Computed values

Compound & Case & Method & Remark & Result \\
\hline
the reaction Mo(PhMe)2* → Mo(PhMe)* + PhMe* on Mo(110) precovered with 1.1 PhMe per nm² & 1.75 nm² cell & optB88-vdW//rev-vdW-DF2 & the same calculation in rev-vdW-DF2 missed its lab check on clean surfaces' barriers; the barrier may be far too high, as the path may not begin at the reactant's lowest pose; the path may rise further; only an estimate, as no saddle converged & E_a from the adsorbed reactant 1.05 eV \\
the reaction Zr(CH2)(CH3)Cp2* → Zr(CH3)Cp2* + CH2* on Al-terminated D023-ZrAl3(110) & - & r2SCAN+rVV10//rev-vdW-DF2 & the same calculation in rev-vdW-DF2 missed its lab check; the barrier may be too low, as DFT didn't follow the whole path & E_a from the adsorbed reactant 1.11 eV \\
the reaction Ir(cyclo[CCH2CH2CHCHCH2CH2CH])(MeCp)* → Ir(MeCp)* + cyclo[CCH2CH2CHCHCH2CH2CH]* on Ir(111) precovered with 3.7 N per nm² & 1.61 nm² cell & RPBE//rev-vdW-DF2 & an adsorbate's ring lies on the surface, and has nearly left its metal; DFT didn't follow the whole path & E_a from the adsorbed reactant 1.80 eV \\
SiHI* dissociation to SiH* + I* over Si-terminated HfSi(210) (lattice constants b < c < a) & - & rev-vdW-DF2 & this method missed its lab check & E_a from the adsorbed reactant 0.13 eV \\
Rh(CH₂CHCHCH₂)* → Rh* + CH₂CHCHCH₂* on the Rh(100) surface & - & rev-vdW-DF2 & this method missed its lab check & E_a from the adsorbed reactant 0.29 eV \\
splitting of chemisorbed CH₃CH₂CH₂ into adsorbed CH₃CHCH₂ and a hydrogen adatom on Al-terminated NiAl(100) & - & RPBE//rev-vdW-DF2 & the barrier may be too low, as DFT didn't follow the whole path & E_a from the adsorbed reactant 1.05 eV \\
reaction HfCp(NH)Cl* → HfCpCl* + NH* on Hf/N-terminated HfN(100) & - & RPBE//rev-vdW-DF2 & - & E_a from the adsorbed reactant 2.16 eV \\
decomposition of SiHCl₃* to SiHCl₂* + Cl* over Co/Si-terminated CoSi(100) in the presence of coadsorbed PF₃ (4.3 nm⁻²) & 1.17 nm² cell & rev-vdW-DF2 & this method missed its lab check on clean surfaces' barriers; an adsorbed state may be short-lived; the saddle has no imaginary mode on a rigid slab; an earlier saddle may be higher & E_a from the adsorbed reactant 1.35 eV \\
reaction Ru(CO)4* → Ru(CO)3* + CO* on Ru/Si-terminated CsCl-type RuSi(110) precovered with 10.3 H per nm² & 0.97 nm² cell & rev-vdW-DF2 & this method missed its lab check on clean surfaces' barriers; the layer rearranges into a higher form than its reference, and a lower one may exist; it may split as it lands; only an estimate, as no saddle converged & E_a from the adsorbed reactant 0.20 eV \\
reaction TaH(NH2)Cp2* → TaHCp2* + NH2* on N-terminated ε-TaN(10-11) & - & rev-vdW-DF2 & this method missed its lab check; an adsorbate's ring lies on the surface, and has nearly left its metal & E_a from the adsorbed reactant 1.08 eV \\
reaction Si2Cl6* → 2 SiCl3* on Si-terminated tetragonal MoSi2(112) precovered with 3.2 PF3 per nm² & 1.24 nm² cell & optB88-vdW//rev-vdW-DF2 & the same calculation in rev-vdW-DF2 missed its lab check on clean surfaces' barriers; an adsorbed state may be short-lived; a lower path may have been missed; only an estimate, as no saddle converged & E_a from the adsorbed reactant 0.48 eV \\
Al(C₂H₅)₃* dissociation to Al(C₂H₅)₂* and C₂H₅* on the Al-terminated Al₃Ta(110) surface at a precoverage of 7.2 Cl nm⁻² & 1.4 nm² cell & rev-vdW-DF2 & this method missed its lab check on clean surfaces' barriers; the surface itself rearranges; the layer rearranges into a lower form than its reference; the barrier may be far too high, as the path may not begin at the reactant's lowest pose; counts from the reactant's rearranged layer; the top may be too high, as its layer is in a higher form than the reactant's; may include a further rebuilding of the surface & E_a from the adsorbed reactant 0.63 eV \\
dissociation of adsorbed cyclo[C(CH₂CH₃)(SiCl)CHCHCHCH] into adsorbed EtCp and SiCl on the Co/Si-terminated (110) surface of CoSi₂ & - & r2SCAN+rVV10//rev-vdW-DF2 & the same calculation in rev-vdW-DF2 missed its lab check & E_a from the adsorbed reactant 0.68 eV \\
the reaction Al(CH3)2Cl* → Al(CH3)Cl* + CH3* on Al/Rh-terminated RhAl(110) precovered with 7.9 CH3 per nm² & 1.01 nm² cell & r2SCAN+rVV10//rev-vdW-DF2 & the same calculation in rev-vdW-DF2 missed its lab check on clean surfaces' barriers & E_a from the adsorbed reactant 2.11 eV; apparent activation barrier, referenced to the gas-phase reactant 1.38 eV \\
OH(ads) → H(ads) + O(ads) on Mo₃Si(110) (Si termination) with 17.7 Si nm⁻² preadsorbed & 1.35 nm² cell & rev-vdW-DF2 & this method missed its lab check on clean surfaces' barriers; the search may have missed a lower arrangement of the layer; the barrier may be too low, as DFT didn't follow the whole path & E_a from the adsorbed reactant 0.88 eV; change in transition-state energy from the clean surface, with both energies relative to the gas -0.45 eV \\
SiH₃N(CH₃)₂* → SiH₂N(CH₃)₂* + H* step on Si-terminated NiSi₂(111) at a N(CH₃)₂ precoverage of 3.5 nm⁻² & 1.15 nm² cell & rev-vdW-DF2 & this method missed its lab check on clean surfaces' barriers & E_a from the adsorbed reactant 0.84 eV; apparent activation barrier, referenced to the gas-phase reactant 0.37 eV \\
reaction Ru(dmpd)2* → Ru(CH3C(CH)CHC(CH2)CH3)(dmpd)* + H* on Ru(0001) & dmpd: 2,4-dimethylpentadienyl & rev-vdW-DF2 & this method missed its lab check & E_a from the adsorbed reactant 0.23 eV; apparent activation barrier, referenced to the gas-phase reactant -1.23 eV \\
elementary step SiHCl₃(ads) → SiHCl₂(ads) + Cl(ads) on CH₂CHCH₂-precovered (2.9 nm⁻²) δ-Ni₂Si(100) with Ni termination, indexed in the b < a < c setting & 1.05 nm² cell & r2SCAN+rVV10//rev-vdW-DF2 & the same calculation in rev-vdW-DF2 missed its lab check on clean surfaces' barriers; the layer rearranges into a higher form than its reference, and a lower one may exist; a pose with a barely broken bond is lower; an adsorbed state may be short-lived; the barrier may be too high, as the path starts above the reactants' lowest state & E_a from the adsorbed reactant 0.35 eV \\
reaction AlH2(iPr-amd)* → AlH2* + iPr-amd* on Al/Cu-terminated θ-CuAl2(101) & iPr-amd: N,N'-diisopropylacetamidinate & optB88-vdW//rev-vdW-DF2 & the same calculation in rev-vdW-DF2 missed its lab check & E_a from the adsorbed reactant 0.98 eV; apparent activation barrier, referenced to the gas-phase reactant -0.40 eV \\
reaction Ru(acac)3* → Ru(acac)2* + acac* on Al-terminated RuAl(100) precovered with 22.3 Ru per nm² & 1.61 nm² cell, acac: acetylacetonate & rev-vdW-DF2 & this method missed its lab check on clean surfaces' barriers; the barrier may be too high, as the path starts above the reactants' lowest state; the search may have missed a lower arrangement of the layer; only an estimate, as no saddle converged & E_a from the adsorbed reactant 0.49 eV; apparent activation barrier, referenced to the gas-phase reactant -6.81 eV \\
the reaction Ti(N(CH3)2)3(Cp)* → Ti(CH3NCH2)(N(CH3)2)2(Cp)* + H* on Si-terminated C54-TiSi2(111) precovered with 8.8 Si per nm² & 1.82 nm² cell & rev-vdW-DF2 & this method missed its lab check on clean surfaces' barriers; the barrier may be too high, as the path starts above the reactants' lowest state; the search may have missed a lower arrangement of the layer & E_a from the adsorbed reactant 1.04 eV; apparent activation barrier, referenced to the gas-phase reactant -0.43 eV; change in transition-state energy from the clean surface, with both energies relative to the gas -0.30 eV \\
HI* to H* + I* step over Si-terminated NbSi₂(101̄2) pre-covered by F at 7.8 per nm² & 1.53 nm² cell & optB88-vdW//rev-vdW-DF2 & the same calculation in rev-vdW-DF2 missed its lab check on clean surfaces' barriers; the surface itself rearranges; the layer rearranges into a lower form than its reference; the layer has a lower arrangement that the search missed; the barrier may be too high, as the path starts above the reactants' lowest state; counts from the reactant's rearranged layer; the top may be too high, as its layer is in a higher form than the reactant's & E_a from the adsorbed reactant 0.84 eV \\
elementary step WOCl₄* → WCl₄* + O* on the Si termination of tetragonal WSi₂(112) at 5.6 nm⁻² I precoverage & 1.24 nm² cell & RPBE//rev-vdW-DF2 & the surface itself rearranges; the layer rearranges into a higher form than its reference, and a lower one may exist; the layer has a lower arrangement that the search missed; the barrier may be too high, as the path starts above the reactants' lowest state; may include a further rebuilding of the surface; the reactant is unbound in this method, so this means little & E_a from the adsorbed reactant 0.95 eV \\
COH* → CO* + H* on Al/Cu-terminated η2-CuAl(001) (axes b < c < a) & - & rev-vdW-DF2 & this method missed its lab check & E_a from the adsorbed reactant 0.73 eV \\
reaction IrCl3* → IrCl2* + Cl* on Si-terminated IrSi(011) (axes b < a < c) precovered with 3.8 N(CH3)2 per nm² & 1.57 nm² cell & rev-vdW-DF2 & this method missed its lab check on clean surfaces' barriers; the layer rearranges into a higher form than its reference, and a lower one may exist; an adsorbed state may be short-lived; it may split as it lands; the saddle has no imaginary mode on a rigid slab; an earlier saddle may be higher & E_a from the adsorbed reactant 0.09 eV \\
isomerization of the cyclic adsorbate cyclo[C(CH₃)(NCH₃)N(CH₃)SiH]* to ring-opened SiHC(CH₃)(NCH₃)₂* on Ni(111) & - & RPBE//rev-vdW-DF2 & only an estimate, as no saddle converged; further bonds break past the saddle & E_a from the adsorbed reactant 1.75 eV \\
reaction SiH3N(CH3)2* → SiH2N(CH3)2* + H* on Si-terminated PtSi(011) (axes b < a < c) precovered with 3.8 CH3 per nm² & 1.58 nm² cell & r2SCAN+rVV10//rev-vdW-DF2 & the same calculation in rev-vdW-DF2 missed its lab check on clean surfaces' barriers & E_a from the adsorbed reactant 0.39 eV; change in transition-state energy from the clean surface, with both energies relative to the gas 0.44 eV \\
SiF₃N(CH₃)₂* → SiF₂N(CH₃)₂* + F* on the Ni/Si-terminated NiSi(010) surface (lattice parameters b < a < c) & - & rev-vdW-DF2 & this method missed its lab check & E_a from the adsorbed reactant 0.34 eV; apparent activation barrier, referenced to the gas-phase reactant -0.22 eV \\
splitting of chemisorbed AlH₂ into adsorbed AlH and a hydrogen adatom on Al-terminated Ni₂Al₃(101̄1) & - & optB88-vdW//rev-vdW-DF2 & the same calculation in rev-vdW-DF2 missed its lab check & E_a from the adsorbed reactant 0.22 eV \\